DFT results

Formula	Space group	Theory	Result
Nd2ZnMnO6	C2/m	r2SCAN+U	effective electron mass at 5° to the [10−1] direction 1.1 m_e; electron effective mass along a direction 25° from the reciprocal axis c* 1.3 m_e; effective electron mass in the b direction 1.4 m_e
MoTe2O7	P21/c	r2SCAN meta-GGA	electron effective mass along a direction 3° from the reciprocal axis c* 1.7 m_e; effective electron mass in the b direction 5.6 m_e; conduction-band effective mass at 3° from the a axis 31 m_e
InAl3(BO3)4	R32	r2SCAN meta-GGA	effective mass of conduction electrons within the a–b plane 0.57 m_e; electron effective mass me* along the c direction 0.65 m_e
Sr4N2ClF	R-3m	r2SCAN meta-GGA	effective mass of conduction electrons within the a–b plane 0.42 m_e; electron effective mass me* along the c direction 0.47 m_e